First-principles data

| Formula | System | Method | Remark | W 4f7/2 core-electron binding energy (CEBE) from E$_F$ on a scale anchored to one measured line [eV] | ΔE$_B$(W 4f7/2) relative to the substrate line [eV] |
|---|---|---|---|---|---|
| clean W(110) surface | surface W atom (bonded to 10 W, and to 2 O and Mo of the adsorbate; 0.1 Å above the adsorbate-free surface's top heavy atom) beside intact adsorbed MoO2Cl2, 0.88 nm⁻² coverage | RPBE ΔSCF on r2SCAN+rVV10 geometries | its lab check passed, but had no case like this; partly dissociated, with a bond stretched by over 18%; at best metastable, as a reacted form is lower | 31.61 | 0.22 |